Compound & Symmetry & Case & Method & Remark & Result \\
\hline
orthorhombic Pd$_2$B(001) slab & Pnnm, #58 & t$_{film}$ = 6.2 Å & PBEsol+DMFT & - & long-time d-shell moment in the paramagnet (maximum over sites) 0.000 Bohr magnetons; instantaneous d-shell moment (maximum over sites) 0.750 Bohr magnetons; quasiparticle mass renormalization 1.014 \\
NiGaSnSiO6 & R3 & - & PBEsol+DMFT & - & long-time d-shell moment in the paramagnet (maximum over sites) 1.911 Bohr magnetons; instantaneous d-shell moment (maximum over sites) 1.938 Bohr magnetons \\
trigonal Nb$_6$Mn$_3$O$_{11}$ & P-3m1, #164 & neutral vacant O site (Va$_\text{O}$) (next to 4 Nb), 40-atom host supercell & PBEsol+DMFT & not the ground state & long-time d-shell moment in the paramagnet (maximum over sites) 4.813 Bohr magnetons; instantaneous d-shell moment (maximum over sites) 4.833 Bohr magnetons \\
cubic TiPdPb & F-43m, #216 & neutral Ti on the Pd site (Ti$_\text{Pd}$), 24-atom host supercell & PBEsol+DMFT & - & long-time d-shell moment in the paramagnet (maximum over sites) 0.557 Bohr magnetons; instantaneous d-shell moment (maximum over sites) 1.692 Bohr magnetons \\
AgCu2PS4 & Pmn21 & Co substituting for Ag, 1 in 4 & PBEsol+DMFT & - & long-time d-shell moment in the paramagnet (maximum over sites) 1.864 Bohr magnetons; instantaneous d-shell moment (maximum over sites) 1.954 Bohr magnetons \\
hexagonal CoPt$_2$ & P-62m, #189 & - & PBEsol+DMFT & - & long-time d-shell moment in the paramagnet (maximum over sites) 1.511 Bohr magnetons; instantaneous d-shell moment (maximum over sites) 1.879 Bohr magnetons; quasiparticle mass renormalization 2.458 \\
tetragonal RhCoP & P4/nmm, #129 & - & PBEsol+DMFT & - & long-time d-shell moment in the paramagnet (maximum over sites) 0.178 Bohr magnetons; instantaneous d-shell moment (maximum over sites) 1.378 Bohr magnetons \\
tetragonal KLaFe$_2$O$_6$ & P4/mmm, #123 & Mn substitutional on Fe (Mn$_\text{Fe}$), 1/8 substitution & PBEsol+DMFT & - & long-time d-shell moment in the paramagnet (maximum over sites) 4.169 Bohr magnetons; instantaneous d-shell moment (maximum over sites) 4.269 Bohr magnetons \\
Ti2CrCo & Fm-3m & Nb substituting for Ti, 1 in 16 & PBEsol+DMFT & doubtful: the result may owe much to the strain of another method's geometry & long-time d-shell moment in the paramagnet (maximum over sites) 1.164 Bohr magnetons; instantaneous d-shell moment (maximum over sites) 2.242 Bohr magnetons \\
RuAl6Si2 & P-62m & - & PBEsol+DMFT & - & long-time d-shell moment in the paramagnet (maximum over sites) 0.062 Bohr magnetons; instantaneous d-shell moment (maximum over sites) 1.330 Bohr magnetons; quasiparticle mass renormalization 1.023 \\
WC-type niobium mononitride & P-6m2, #187 & Cr substitutional on Nb (Cr$_\text{Nb}$), 1/18 substitution & PBEsol+DMFT & - & long-time d-shell moment in the paramagnet (maximum over sites) 0.685 Bohr magnetons; instantaneous d-shell moment (maximum over sites) 1.950 Bohr magnetons \\
cubic NiBiSe & P2$_1$3, #198 & - & PBEsol+DMFT & - & long-time d-shell moment in the paramagnet (maximum over sites) 0.129 Bohr magnetons; instantaneous d-shell moment (maximum over sites) 1.005 Bohr magnetons \\
rhombohedral CaPd$_2$NiGa$_4$ & R-3m, #166 & Pt substitutional on Pd (Pt$_\text{Pd}$), 1/8 substitution & PBEsol+DMFT & - & long-time d-shell moment in the paramagnet (maximum over sites) 0.056 Bohr magnetons; instantaneous d-shell moment (maximum over sites) 0.960 Bohr magnetons \\
C38-type manganese aluminum germanide & - & - & PBEsol+DMFT & - & long-time d-shell moment in the paramagnet (maximum over sites) 1.789 Bohr magnetons; instantaneous d-shell moment (maximum over sites) 2.481 Bohr magnetons \\
tetragonal LaFeSi$_3$(100) slab & I4mm, #107 & t$_{film}$ = 4.1 Å & PBEsol+DMFT & - & long-time d-shell moment in the paramagnet (maximum over sites) 1.953 Bohr magnetons; instantaneous d-shell moment (maximum over sites) 2.356 Bohr magnetons; quasiparticle mass renormalization 3.539 \\
monoclinic molybdenum oxytrichloride & P2$_1$/c, #14 & - & PBEsol+DMFT & - & long-time d-shell moment in the paramagnet (maximum over sites) 0.911 Bohr magnetons; instantaneous d-shell moment (maximum over sites) 1.732 Bohr magnetons \\
trigonal Sr$_3$Cu$_2$Fe$_2$As$_4$ & P-3m1, #164 & La substitutional on Sr (La$_\text{Sr}$) (next to 6 As and 6 Cu), 1/9 substitution & PBEsol+DMFT & - & long-time d-shell moment in the paramagnet (maximum over sites) 1.954 Bohr magnetons; instantaneous d-shell moment (maximum over sites) 2.426 Bohr magnetons \\
H2MnOCl2 & Pnma & (100) surface, 4.4 Å film & PBEsol+DMFT & - & long-time d-shell moment in the paramagnet (maximum over sites) 4.882 Bohr magnetons; instantaneous d-shell moment (maximum over sites) 4.894 Bohr magnetons \\
tetragonal La$_2$IrRhP$_2$O$_2$ & P-4m2, #115 & neutral vacant O site (Va$_\text{O}$) (site 1 of 2), 32-atom host supercell & PBEsol+DMFT & - & long-time d-shell moment in the paramagnet (maximum over sites) 0.142 Bohr magnetons; instantaneous d-shell moment (maximum over sites) 1.209 Bohr magnetons \\
cubic strontium nickelate & Pm-3m, #221 & Mg substitutional on Ni (Mg$_\text{Ni}$), 1/8 substitution & PBEsol+DMFT & - & long-time d-shell moment in the paramagnet (maximum over sites) 0.169 Bohr magnetons; instantaneous d-shell moment (maximum over sites) 1.247 Bohr magnetons \\
TaVSi2As2 & P4mm & neutral Ta-on-As antisite (next to 4 As, 4 Ta and 1 V), 24-atom cell & PBEsol+DMFT & - & long-time d-shell moment in the paramagnet (maximum over sites) 0.195 Bohr magnetons; instantaneous d-shell moment (maximum over sites) 1.850 Bohr magnetons \\
tetragonal LaRuNiAs$_2$(100) slab & P4/nmm, #129 & t$_{film}$ = 6.4 Å & PBEsol+DMFT & - & long-time d-shell moment in the paramagnet (maximum over sites) 0.247 Bohr magnetons; instantaneous d-shell moment (maximum over sites) 1.513 Bohr magnetons; quasiparticle mass renormalization 1.244 \\
fergusonite lutetium niobate & C2/c, #15 & Pd substitutional on Lu (Pd$_\text{Lu}$), 1/4 substitution & PBEsol+DMFT & - & long-time d-shell moment in the paramagnet (maximum over sites) 0.779 Bohr magnetons; instantaneous d-shell moment (maximum over sites) 1.199 Bohr magnetons \\
CsLiMnTe2 & I-4m2 & - & PBEsol+DMFT & not the ground state & long-time d-shell moment in the paramagnet (maximum over sites) 4.808 Bohr magnetons; instantaneous d-shell moment (maximum over sites) 4.829 Bohr magnetons \\
hexagonal Mn$_3$Ge(10-11) slab & P6$_3$/mmc, #194 & t$_{film}$ = 9.0 Å & PBEsol+DMFT & - & long-time d-shell moment in the paramagnet (maximum over sites) 3.103 Bohr magnetons; instantaneous d-shell moment (maximum over sites) 3.365 Bohr magnetons \\
rhombohedral Y$_2$Co$_3$Ge & R-3m, #166 & neutral vacant Y site (Va$_\text{Y}$), 24-atom host supercell & PBEsol+DMFT & - & long-time d-shell moment in the paramagnet (maximum over sites) 0.504 Bohr magnetons; instantaneous d-shell moment (maximum over sites) 1.511 Bohr magnetons \\
tetragonal CuTi$_2$Te$_4$ & I4$_1$/amd, #141 & Cr substitutional on Cu (Cr$_\text{Cu}$), 1/4 substitution & PBEsol+DMFT & - & long-time d-shell moment in the paramagnet (maximum over sites) 4.535 Bohr magnetons; instantaneous d-shell moment (maximum over sites) 4.592 Bohr magnetons \\
cubic BaFeO$_3$ & - & Cd substitutional on Fe (Cd$_\text{Fe}$), 1/7 substitution & PBEsol+DMFT & - & long-time d-shell moment in the paramagnet (maximum over sites) 3.474 Bohr magnetons; instantaneous d-shell moment (maximum over sites) 3.665 Bohr magnetons \\
cubic Mn$_8$N & Fm-3m, #225 & - & PBEsol+DMFT & - & long-time d-shell moment in the paramagnet (maximum over sites) 1.208 Bohr magnetons; instantaneous d-shell moment (maximum over sites) 2.454 Bohr magnetons; quasiparticle mass renormalization 1.939 \\
TiCr6P4 & P-6m2 & - & PBEsol+DMFT & - & long-time d-shell moment in the paramagnet (maximum over sites) 0.638 Bohr magnetons; instantaneous d-shell moment (maximum over sites) 2.043 Bohr magnetons \\
Co2PtTe6 & P-31m & (10-10) surface, 11.6 Å film & PBEsol+DMFT & - & long-time d-shell moment in the paramagnet (maximum over sites) 0.454 Bohr magnetons; instantaneous d-shell moment (maximum over sites) 1.455 Bohr magnetons; quasiparticle mass renormalization 1.317 \\
marcasite-type nickel diselenide(001) slab & - & t$_{film}$ = 7.3 Å & PBEsol+DMFT & - & long-time d-shell moment in the paramagnet (maximum over sites) 0.217 Bohr magnetons; instantaneous d-shell moment (maximum over sites) 1.087 Bohr magnetons \\